Computed values

[DFT (r2SCAN)] Sm3(BO3)S3 [P-1, triclinic]: highest phonon frequency ω_max = 1339 cm⁻¹, highest longitudinal-optic mode frequency at the Brillouin zone centre = 1339 cm⁻¹, centroid of the phonon DOS = 340 cm⁻¹, first-moment Debye temperature = 653 K, largest gap in the phonon spectrum = 293 cm⁻¹, zero-point energy correction = 63.3 meV/atom
[DFT (r2SCAN)] chalcopyrite Ga2AsP [I-42d, tetragonal]: highest phonon frequency ω_max = 383 cm⁻¹, highest longitudinal-optic mode frequency at the Brillouin zone centre = 383 cm⁻¹, centroid of the phonon DOS = 216 cm⁻¹, first-moment Debye temperature = 414 K, largest gap in the phonon spectrum = 68 cm⁻¹, zero-point energy correction = 40.2 meV/atom